Simulation summary

Compound  Symmetry  Method  Volume [Å³/atom]
Li4 Rb2 S8 Sb1 V1  P-42m, #111  r2SCAN+rVV10  24
Tl3PmCl6  P21/c  r2SCAN+rVV10  31